{"formula": "amorphous HfO2 with 6.7 OH/nm²", "case": "reaction [C6H5FN]* + HfCl4 → Cl* + [C6H5FN]HfCl3 at a full inhibitor layer of FC6H4NH2 (bound by FC6H4NH2 + OH* → C6H5NF* + H2O; 3.3 per nm²), in-plane cell area 1.19 nm²", "xc": "ωB97M-V//r²SCAN+rVV10", "remark": "not checked against measurements; one patch of a glass that a learned potential made", "energy of the separated products relative to the separated reactants [eV]": 0.06}